We ran rev-vdW-DF2 on W₂HfS₂Se₂Te₂ [P3m1] and found that its average DOS within approximately ±0.2 eV of the Fermi level is 0.363 states/eV per atom.
When Ag₂ZnSnS₄ (silver zinc tin sulfide) [Ama2] is calculated with MACE-MPA-0 (machine-learned potential), the incompressibility is 51 GPa.